Calculated properties

crystal & symmetry & case & functional & remark & volume [Å³ per atom] \\
\hline
Sr$_4$Te$_3$ & R-3m & -2.4% uniaxial strain along [1-100] & LDA & doubtful: this method may have relaxed the cell to another structure than the given one & 38 \\
SrLa$_2$SnO$_6$ & R3 & +1% biaxial strain in the (0001) plane & HSE06 & - & 16 \\